Crystal	Symmetry	Functional	Result
rhombohedral ScOI	No. 166	optB86b-vdW	V/N 20.3 Å³/atom
tetragonal YRu₂Ga₂B	No. 123	r²SCAN	resistivity ρ at 300 K 25.3 uOhm cm